## Nb2TiVS8 [Cmmm]
AM05 results
calculated bandgap: 0.0 eV

## BaPd2Ge [P6_3/mmc], (11-20) surface, d_slab = 8.8 Å
DFT-HSE06 results
E_vac − E_F: 3.1 eV

## Cu2FeAlO4 [P-3m1], (10-10) surface, d_slab = 9.8 Å
r2SCAN+rVV10 results
electron affinity: 4.7 eV

## Nb3Mo [P4/mmm], neutral Nb vacancy (next to 8 Nb), 32-atom cell
DFT-PBEsol results
density of states N(E) averaged over approximately E_F ± 0.4 eV: 1.043 states/eV per atom